Simulation summary

Within PBEsol, wurtzite AlN with Zn on 4.17% of the cation sites and Hf on 4.17% of the cation sites (stress-free, one quasi-random Al44Zn2Hf2N48 cell) (remark: the same calculation in r2SCAN+rVV10 missed its lab check) is found to have an optical permittivity perpendicular to c of 4.76 and an optical permittivity along c of 5.03. wurtzite AlN co-doped with Li (8.33% of cation sites) and P (8.33% of cation sites) (relaxed lattice parameters and positions (zero stress), one Al40Li4P4N48 SQS, no configurational averaging) was studied in PBEsol (remark: the same calculation in r2SCAN+rVV10 missed its lab check), where its optical permittivity perpendicular to c equals 4.69 and its optical permittivity along c equals 4.99. Within r2SCAN+rVV10, wurtzite AlN co-doped with 12.5% Mg and 12.5% Zr on the cation sublattice, with the dopants forming complete columns along the c axis (relaxed lattice, Al36Mg6Zr6N48 simulation cell) (remark: this method missed its lab check) is found to have an optical permittivity perpendicular to c of 4.70 and an optical permittivity along c of 4.90. wurtzite Al0.67Sc0.33N in which Be replaces 6.25% of the cations and 2.08% of the N sites are left vacant for charge compensation (relaxed lattice parameters and positions (zero stress), one Al29Sc16Be3N47 SQS, no configurational averaging) was studied in r2SCAN (remark: the same calculation in r2SCAN+rVV10 missed its lab check), where its optical permittivity perpendicular to c equals 4.99 and its optical permittivity along c equals 5.24. Within r2SCAN, wurtzite AlN with Zn on 25% of the cation sites and W on 8.33% of the cation sites (stress-free, one quasi-random Al32Zn12W4N48 cell) (remark: the same calculation in r2SCAN+rVV10 missed its lab check; the gap is narrow, which makes responses unsure) is found to have an optical permittivity perpendicular to c of 5.58 and an optical permittivity along c of 5.75. Within PBEsol, wurtzite AlN with 25% La on the cation sublattice, the La atoms filling neighboring basal planes in turn (relaxed lattice, Al36La12N48 simulation cell) (remark: the same calculation in r2SCAN+rVV10 missed its lab check; the cell is held, and may deform if free) is found to have an optical permittivity perpendicular to c of 7.63 and an optical permittivity along c of 6.23. Within PBEsol, AlN (wurtzite), B content 16.7% of cation sites ((0001) thin film under +3% biaxial strain, one quasirandom Al40B8N48 supercell) (remark: the same calculation in r2SCAN+rVV10 missed its lab check) is found to have an optical permittivity perpendicular to c of 4.85 and an optical permittivity along c of 4.92. AlN (wurtzite), Gd content 41.7% of cation sites (relaxed lattice parameters and positions (zero stress), one Al28Gd20N48 SQS, no configurational averaging) was studied in PBEsol (remark: the same calculation in r2SCAN+rVV10 missed its lab check), where its optical permittivity perpendicular to c equals 6.22 and its optical permittivity along c equals 6.28. Ga0.75Sc0.25N (wurtzite), Gd content 16.7% of cation sites (relaxed lattice parameters and positions (zero stress), one Ga28Sc12Gd8N48 SQS, no configurational averaging) was studied in r2SCAN+rVV10 (remark: this method missed its lab check), where its optical permittivity perpendicular to c equals 6.08 and its optical permittivity along c equals 6.20. wurtzite AlN co-doped with In (16.7% of cation sites) and Gd (16.7% of cation sites) (relaxed lattice parameters and positions (zero stress), one Al32In8Gd8N48 SQS, no configurational averaging) was studied in PBEsol (remark: the same calculation in r2SCAN+rVV10 missed its lab check), where its optical permittivity perpendicular to c equals 5.72 and its optical permittivity along c equals 5.90. Within r2SCAN+rVV10, Al0.75Sc0.25N (wurtzite), Ga content 16.7% of cation sites ((0001) thin film under -2% biaxial strain, one quasirandom Al28Sc12Ga8N48 supercell) (remark: this method missed its lab check) is found to have an optical permittivity perpendicular to c of 4.94 and an optical permittivity along c of 5.16. Within LDA, wurtzite GaN co-doped with Mg (8.33% of cation sites) and Ti (8.33% of cation sites) ((0001) thin film under -2% biaxial strain, one quasirandom Ga40Mg4Ti4N48 supercell) (remark: the same calculation in r2SCAN+rVV10 missed its lab check) is found to have an optical permittivity perpendicular to c of 5.85 and an optical permittivity along c of 6.25. w-Zn0.67Mg0.33O with 12.5% Y and 6.25% compensating vacancies on the cation sublattice (relaxed lattice parameters and positions (zero stress), one Zn23Mg16Y6O48 SQS, no configurational averaging) was studied in PBEsol (remark: the same calculation in r2SCAN+rVV10 missed its lab check), where its optical permittivity perpendicular to c equals 3.92 and its optical permittivity along c equals 3.98. wurtzite AlN co-doped with Li (8.33% of cation sites) and Ta (8.33% of cation sites) (relaxed lattice parameters and positions (zero stress), one Al40Li4Ta4N48 SQS, no configurational averaging) was studied in LDA (remark: the same calculation in r2SCAN+rVV10 missed its lab check), where its optical permittivity perpendicular to c equals 5.12 and its optical permittivity along c equals 5.66. Within r2SCAN+rVV10, wurtzite Al0.67Sc0.33N with Ga on 16.7% of the cation sites ((0001) film at -2% biaxial strain, one quasi-random Al24Sc16Ga8N48 cell) (remark: this method missed its lab check) is found to have an optical permittivity perpendicular to c of 5.13 and an optical permittivity along c of 5.34. Within r2SCAN+rVV10, Al0.75Sc0.25N (wurtzite), La content 8.33% of cation sites (relaxed lattice parameters and positions (zero stress), one Al32Sc12La4N48 SQS, no configurational averaging) (remark: this method missed its lab check) is found to have an optical permittivity perpendicular to c of 5.28 and an optical permittivity along c of 5.42. Within LDA, AlN (wurtzite), Yb content 25% of cation sites (relaxed lattice parameters and positions (zero stress), one Al36Yb12N48 SQS, no configurational averaging) (remark: the same calculation in r2SCAN+rVV10 missed its lab check) is found to have an optical permittivity perpendicular to c of 5.20 and an optical permittivity along c of 5.38. Within r2SCAN+rVV10, wurtzite GaN with Y on 16.7% of the cation sites (stress-free, one quasi-random Ga40Y8N48 cell) (remark: this method missed its lab check) is found to have an optical permittivity perpendicular to c of 5.76 and an optical permittivity along c of 5.86. AlN (wurtzite), B content 8.33% of cation sites ((0001) thin film under -2% biaxial strain, one quasirandom Al44B4N48 supercell) was studied in r2SCAN (remark: the same calculation in r2SCAN+rVV10 missed its lab check), where its optical permittivity perpendicular to c equals 4.20 and its optical permittivity along c equals 4.45. wurtzite ZnO co-doped with Li (25% of cation sites) and B (25% of cation sites) (relaxed lattice parameters and positions (zero stress), one Zn24Li12B12O48 SQS, no configurational averaging) was studied in HSE06 (remark: the same calculation in r2SCAN+rVV10 missed its lab check), where its optical permittivity perpendicular to c equals 3.11 and its optical permittivity along c equals 3.13. wurtzite AlN co-doped with Sr (25% of cation sites) and Ti (25% of cation sites) (relaxed lattice parameters and positions (zero stress), one Al24Sr12Ti12N48 SQS, no configurational averaging) was studied in r2SCAN+rVV10 (remark: this method missed its lab check), where its optical permittivity perpendicular to c equals 5.73 and its optical permittivity along c equals 5.76. Al0.67Sc0.33N (wurtzite), La content 2.08% of cation sites (relaxed lattice parameters and positions (zero stress), one Al31Sc16LaN48 SQS, no configurational averaging) was studied in r2SCAN+rVV10 (remark: this method missed its lab check), where its optical permittivity perpendicular to c equals 5.11 and its optical permittivity along c equals 5.30. Within PBEsol, wurtzite Al0.75Sc0.25N with Zr on 6.25% of the cation sites and compensating vacancies on 2.08% of the cation sites ((0001) film at -2% biaxial strain, one quasi-random Al32Sc12Zr3N48 cell) (remark: the same calculation in r2SCAN+rVV10 missed its lab check) is found to have an optical permittivity perpendicular to c of 5.47 and an optical permittivity along c of 5.80. Within r2SCAN+rVV10, wurtzite AlN co-doped with Zn (8.33% of cation sites) and Hf (8.33% of cation sites) ((0001) thin film under +2% biaxial strain, one quasirandom Al40Zn4Hf4N48 supercell) (remark: this method missed its lab check) is found to have an optical permittivity perpendicular to c of 4.65 and an optical permittivity along c of 4.91. Ga0.75Sc0.25N (wurtzite), B content 4.17% of cation sites (relaxed lattice parameters and positions (zero stress), one Ga34Sc12B2N48 SQS, no configurational averaging) was studied in HSE06 (remark: the same calculation in r2SCAN+rVV10 missed its lab check), where its optical permittivity perpendicular to c equals 5.35 and its optical permittivity along c equals 5.51. wurtzite GaN co-doped with Ca (4.17% of cation sites) and Ti (4.17% of cation sites) (relaxed lattice parameters and positions (zero stress), one Ga44Ca2Ti2N48 SQS, no configurational averaging) was studied in HSE06 (remark: the same calculation in r2SCAN+rVV10 missed its lab check), where its optical permittivity perpendicular to c equals 5.21 and its optical permittivity along c equals 5.37. wurtzite ZnO with Na on 4.17% of the cation sites and compensating vacancies on 2.08% of the O sites (stress-free, one quasi-random Zn46Na2O47 cell) was studied in HSE06 (remark: the same calculation in r2SCAN+rVV10 missed its lab check), where its optical permittivity perpendicular to c equals 3.66 and its optical permittivity along c equals 3.70. wurtzite GaN with In on 33.3% of the cation sites ((0001) film at +2% biaxial strain, one quasi-random Ga32In16N48 cell) was studied in PBEsol (remark: the same calculation in r2SCAN+rVV10 missed its lab check), where its optical permittivity perpendicular to c equals 7.16 and its optical permittivity along c equals 7.30. GaN (wurtzite), Y content 33.3% of cation sites ((0001) thin film under +3% biaxial strain, one quasirandom Ga32Y16N48 supercell) was studied in r2SCAN (remark: the same calculation in r2SCAN+rVV10 missed its lab check), where its optical permittivity perpendicular to c equals 6.16 and its optical permittivity along c equals 6.11. Within r2SCAN+rVV10, wurtzite AlN co-doped with Zn (12.5% of cation sites) and Ti (12.5% of cation sites) (relaxed lattice parameters and positions (zero stress), one Al36Zn6Ti6N48 SQS, no configurational averaging) (remark: this method missed its lab check) is found to have an optical permittivity perpendicular to c of 4.99 and an optical permittivity along c of 5.36. Within r2SCAN, GaN (wurtzite), Lu content 16.7% of cation sites ((0001) thin film under +1% biaxial strain, one quasirandom Ga40Lu8N48 supercell) (remark: the same calculation in r2SCAN+rVV10 missed its lab check) is found to have an optical permittivity perpendicular to c of 5.69 and an optical permittivity along c of 5.79. Within r2SCAN, AlN (wurtzite), Er content 8.33% of cation sites (relaxed lattice parameters and positions (zero stress), one Al44Er4N48 SQS, no configurational averaging) (remark: the same calculation in r2SCAN+rVV10 missed its lab check) is found to have an optical permittivity perpendicular to c of 4.43 and an optical permittivity along c of 4.61.